compound; case; functional; remark; result
reaction ScCp3* → ScCp2* + (Cp)* on Al/Sc-terminated Al3Sc(111); -; harmonic transition-state theory on r²SCAN+rVV10//rev-vdW-DF2; "the same calculation in rev-vdW-DF2 missed its lab check on barriers; no saddle, as the path falls straight to the products"; "log₁₀ of the forward rate constant kf (s⁻¹) at 200 °C 11.3; log₁₀ of the forward rate constant kf (s⁻¹) at 300 °C 11.4; log₁₀ of the forward rate constant kf (s⁻¹) at 400 °C 11.5; log10 of the reverse rate constant in s⁻¹ at 300 °C, per site at unit coverages 3.8; log10 of the fraction of gas-phase collisions with the surface that lead to reaction at 300 °C 0.0"
unsupported 5-cation-layer (111) slab cleaved from ferroelectric o-Hf0.5Zr0.5O2 (Pca21); polar axis c, Hf and Zr in alternate planes, at -1.5% biaxial strain, with 1 × (OH⁻ added on the positive face and H⁺ added on the negative face) per 44 Å² cell; LDA on r²SCAN+rVV10 geometries; "not checked against measurements; sensitive to the arrangement of H"; vacuum level (VL) offset of the +P face with respect to the −P face 0.38 eV
amorphous indium gallium zinc oxide with an atomic ratio of In:Ga:Zn = 1:3:6; "O atom (neighbours Zn at 1.85 Å (which has 3 O), Zn at 1.90 Å (4 O), Zn at 1.94 Å (4 O); 2.81 Å from the defect) at an O vacancy (charge 0; the missing O was bonded to 1 In, 1 Ga and 1 Zn; nearest metals Ga at 1.7 Å, In at 1.8 Å, Zn at 2.5 Å, Zn at 3.3 Å and Zn at 3.5 Å)"; r²SCAN; "such values missed their lab check; a learned potential made the glass"; "¹⁷O C_Q 4.44 MHz; EFG asymmetry parameter η 0.59"
gas-phase dissociative ionization e⁻ + Mn(EtCp) → Mn⁺ + EtCp + 2 e⁻; -; B2GP-PLYP-D3(BJ)//ωB97X-D3(BJ); not checked against measurements; thermochemical onset at 0 K 9.64 eV